Simulation summary

LaScS3 in Pnma
functional: r2SCAN
mean atomic volume: 22.9 Å³/atom

Cu6TaNbS8 in P-4m2
functional: r2SCAN
Fröhlich coupling constant α for electrons: 0.151
stabilisation energy of the electron polaron: 7.5 meV
e⁻ polaron eff. mass: 1.3 m₀
Frohlich coupling strength for holes: 0.129
hole polaron binding energy: 6.4 meV
polaron-renormalized hole effective mass: 0.97 m₀

B2 YIr in Pm-3m
functional: r2SCAN
per-axis rms displacement of Y atoms from equilibrium at 0 K: 0.036 Å
per-axis rms displacement of Ir atoms from equilibrium at 0 K: 0.031 Å

Ba3Zn5In2O11 in F-43m
functional: r2SCAN
max. phonon frequency: 614 1/cm
average phonon frequency: 281 1/cm
Debye temperature from the mean lattice vibrational frequency: 539 K
maximum phonon gap: 15 1/cm
zero-point vibrational energy: 52.3 meV atom⁻¹
specific isochoric heat capacity c_v at T = 298 K: 0.381 J/(g K)

SrAsF5 in Pbcm
functional: r2SCAN
per-axis rms displacement of Sr atoms from equilibrium at 298 K: 0.100 Å
per-axis rms displacement of As atoms from equilibrium at 298 K: 0.110 Å
per-axis rms displacement of F atoms from equilibrium at 298 K: 0.153 Å

CoSnO3 in R-3
functional: r²SCAN+U
per-axis rms displacement of Co atoms from equilibrium at 298 K: 0.071 Å
per-axis rms displacement of Sn atoms from equilibrium at 298 K: 0.060 Å
per-axis rms displacement of O atoms from equilibrium at 298 K: 0.074 Å

Mg3Hf2TiN6 in C2/m, p-type carriers
functional: r²SCAN with spin–orbit coupling
remark: The undoped crystal's own electrons and holes change the coefficient by 10 μV/K or more up to 10¹⁸ per cm³ at 900 K, and the second set's often at heavier doping and lower temperature too. Those values hang on the gap, and on giving electrons and holes the same relaxation time. r2SCAN usually makes a gap too narrow. HSE06 gives these bands a gap of 1.73 eV
max. power factor/τ (Seebeck magnitude ≥ 100 μV/K, T = 300 K): 14 ×10¹⁰ W/(m K² s)

Ag3SbO4 in P4_122
functional: HSE06 with spin–orbit coupling
600 K intrinsic carrier concentration: 3.6e+15 cm⁻³
900 K intrinsic carrier concentration: 2e+17 cm⁻³